At the HSE06//r²SCAN+rVV10 level, the removal of one surface atom as SiF4(g) on silicon (100) surface, initially bare with p(2×2) buckled dimers, with 5.1 × 10¹⁴ F atoms/cm² adsorbed (surface unit cell of 1.18 nm²) (remark: not checked against measurements; an upper bound) shows an E_rem, lowest value among the sites found, any ligands sourced from the surface of 4.18 eV.
According to r²SCAN+rVV10, the removal of one surface atom as Ni(g) on Br adsorbed on clean NiAl(110), coverage 8.7 nm⁻² (surface unit cell of 0.92 nm²) (remark: not checked against measurements; an upper bound) has an E_rem, lowest value among the sites found, any ligands sourced from the surface of 5.36 eV.
At the RPBE//r²SCAN+rVV10 level, the removal of one surface atom as RuF2(g) on clean Ru(0001) surface after uptake of 23.8 F atoms/nm² (surface unit cell of 0.76 nm²) (remark: not checked against measurements; a rebuilt layer, which a real surface needn't reach; an upper bound) shows an E_rem, lowest value among the sites found, any ligands sourced from the surface of 2.80 eV.
At the RPBE//r²SCAN+rVV10 level, the removal of one surface atom as GeCl(g) on germanium (100) surface, initially bare with p(2×2) buckled dimers, with 6.3 × 10¹⁴ Cl atoms/cm² adsorbed (surface unit cell of 1.28 nm²) (remark: not checked against measurements; an upper bound) shows an E_rem, lowest value among the sites found, any ligands sourced from the surface of 3.30 eV.
According to r²SCAN+rVV10, the removal of one surface atom as SiCl(g) on initially bare Si0.5Ge0.5(100), with buckled dimers (p(2×2)), after adsorbing 1.6 HCl per nm² (surface unit cell of 1.23 nm²) (remark: not checked against measurements; an upper bound; one random arrangement of the alloy) has an E_rem, lowest value among the sites found, any ligands sourced from the surface of 5.18 eV.
At the r²SCAN+rVV10 level, the removal of one surface atom as HfF4(g) on structurally rearranged fluorine-bearing amorphous HfO2 with 5.0 oxygen atoms per square nanometer each replaced by 2 F (surface unit cell of 1.20 nm²) (remark: not checked against measurements; a rebuilt layer, which a real surface needn't reach; an upper bound; one patch of a glass that a learned potential made) shows an E_rem, lowest value among the sites found, any ligands sourced from the surface of 3.46 eV.
At the HSE06//r²SCAN+rVV10 level, the removal of one surface atom as CH2(g) on H/diamond(100), coverage 11.9 H nm⁻², adsorbed on the clean 2×1 reconstruction with symmetric dimers (surface unit cell of 1.01 nm²) (remark: not checked against measurements; an upper bound; r2SCAN+rVV10's magnetism here may be an artefact) shows an E_rem, lowest value among the sites found, any ligands sourced from the surface of 10.28 eV.
At the rev-vdW-DF2//r²SCAN+rVV10 level, the removal of one surface atom as Ru(g) on H adsorbed on clean RuAl(110), coverage 1.0 nm⁻² (surface unit cell of 1.00 nm²) (remark: not checked against measurements; an upper bound; r2SCAN+rVV10's magnetism here may be an artefact) shows an E_rem, lowest value among the sites found, any ligands sourced from the surface of 7.62 eV.
At the RPBE//r²SCAN+rVV10 level, the removal of one surface atom as H2O(g) on reconstructed clean β-Ga2O3(010) surface after adsorption of 15.3 HF molecules per nm² (surface unit cell of 1.37 nm²) (remark: not checked against measurements; a rebuilt layer, which a real surface needn't reach; an upper bound) shows an E_rem, lowest value among the sites found, any ligands sourced from the surface of 0.52 eV.
According to r²SCAN+rVV10, the removal of one surface atom as H2O(g) on HBr-covered rutile TiO2(110) (7.8 HBr/nm², initially bare) (surface unit cell of 1.15 nm²) (remark: not checked against measurements; an upper bound; sensitive to the slab's thickness) has an E_rem, lowest value among the sites found, any ligands sourced from the surface of 0.90 eV.
According to r²SCAN+rVV10, the removal of one surface atom as AlBr3(g) on HBr-treated Al2O3(0001) (alpha phase, bare before treatment, 2.9 molecules adsorbed per nm²) (surface unit cell of 1.37 nm²) (remark: not checked against measurements; an upper bound) has an E_rem, lowest value among the sites found, any ligands sourced from the surface of 7.36 eV.
At the rev-vdW-DF2//r²SCAN+rVV10 level, the removal of one surface atom as MoF(g) on Mo(110), with half a layer of O in threefold hollows (2×1), after adsorbing 21.5 F per nm² (1.12 nm² cell) (remark: not checked against measurements; a rebuilt layer, which a real surface needn't reach; an upper bound) shows an E_rem, lowest value among the sites found, any ligands sourced from the surface of 5.83 eV.
According to r²SCAN+rVV10, the removal of one surface atom as SiCl4(g) on originally adsorbate-free β-Si3N4(10-10) following uptake of 9.1 Cl atoms nm⁻² (surface unit cell of 1.32 nm²) (remark: not checked against measurements; a rebuilt layer, which a real surface needn't reach; an upper bound) has an E_rem, lowest value among the sites found, any ligands sourced from the surface of 4.71 eV.
According to RPBE//r²SCAN+rVV10, the removal of one surface atom as InCl(g) on Cl adsorbed on clean InP(110), coverage 12.2 nm⁻² (surface unit cell of 1.47 nm²) (remark: not checked against measurements; a rebuilt layer, which a real surface needn't reach; an upper bound) has an E_rem, lowest value among the sites found, any ligands sourced from the surface of 0.99 eV.
At the RPBE//r²SCAN+rVV10 level, the removal of one surface atom as CuF(g) on clean Cu(111) surface after uptake of 9.1 F atoms/nm² (surface unit cell of 0.66 nm²) (remark: not checked against measurements; an upper bound) shows an E_rem, lowest value among the sites found, any ligands sourced from the surface of 2.17 eV.
According to HSE06//r²SCAN+rVV10, the removal of one surface atom as SiCl4(g) on initially bare α-quartz SiO2(0001), closed by siloxane bridges, after adsorbing 2.8 HCl per nm² (1.44 nm² cell) (remark: not checked against measurements; a rebuilt layer, which a real surface needn't reach; an upper bound) has an E_rem, lowest value among the sites found, any ligands sourced from the surface of 5.67 eV.
At the RPBE//r²SCAN+rVV10 level, the removal of one surface atom as LaBr3(g) on rearranged form of hydroxylated hexagonal La2O3(0001), with OH, after replacing 7.5 OH per nm² by Br (1.20 nm² cell) (remark: not checked against measurements; a rebuilt layer, which a real surface needn't reach; an upper bound) shows an E_rem, lowest value among the sites found, any ligands sourced from the surface of 3.86 eV.
At the r²SCAN+rVV10 level, the removal of one surface atom as IrCl(g) on Ir(111), with a quarter layer of O in fcc hollows (2×2), after adsorbing 3.9 Cl per nm² (surface unit cell of 1.02 nm²) (remark: not checked against measurements; an upper bound) shows an E_rem, lowest value among the sites found, any ligands sourced from the surface of 7.87 eV.
According to r²SCAN+rVV10, the removal of one surface atom as WF6(g) on clean W(110) surface after uptake of 21.2 F atoms/nm² (surface unit cell of 0.85 nm²) (remark: not checked against measurements; a rebuilt layer, which a real surface needn't reach; an upper bound) has an E_rem, lowest value among the sites found, any ligands sourced from the surface of 0.52 eV.
According to RPBE//r²SCAN+rVV10, the removal of one surface atom as AlCl3(g) on HCl/AlN(10-10) (3.2 molecules nm⁻² adsorbed on the clean surface) (surface unit cell of 0.93 nm²) (remark: not checked against measurements; an upper bound) has an E_rem, lowest value among the sites found, any ligands sourced from the surface of 5.75 eV.
At the rev-vdW-DF2//r²SCAN+rVV10 level, the removal of one surface atom as Pt(g) on initially bare Pt(111), after adsorbing 7.5 O per nm² (0.80 nm² cell) (remark: not checked against measurements; a rebuilt layer, which a real surface needn't reach; an upper bound; r2SCAN+rVV10's magnetism here may be an artefact) shows an E_rem, lowest value among the sites found, any ligands sourced from the surface of 6.22 eV.
At the rev-vdW-DF2//r²SCAN+rVV10 level, the removal of one surface atom as AlO(g) on clean Al(100) surface after uptake of 25.1 O atoms/nm² (surface unit cell of 1.27 nm²) (remark: not checked against measurements; a rebuilt layer, which a real surface needn't reach; an upper bound) shows an E_rem, lowest value among the sites found, any ligands sourced from the surface of 7.48 eV.
At the RPBE//r²SCAN+rVV10 level, the removal of one surface atom as Ti(g) on O adsorbed on clean TiN(100), coverage 22.4 nm⁻² (surface unit cell of 0.71 nm²) (remark: not checked against measurements; a rebuilt layer, which a real surface needn't reach; an upper bound; the slab may be too thin) shows an E_rem, lowest value among the sites found, any ligands sourced from the surface of 8.25 eV.
According to rev-vdW-DF2//r²SCAN+rVV10, the removal of one surface atom as ZrF4(g) on reconstructed fluorinated monoclinic ZrO2(-111) surface bearing F, after replacement of 1.5 O atoms per nm² with 2 F each (surface unit cell of 1.33 nm²) (remark: not checked against measurements; a rebuilt layer, which a real surface needn't reach; an upper bound) has an E_rem, lowest value among the sites found, any ligands sourced from the surface of 2.04 eV.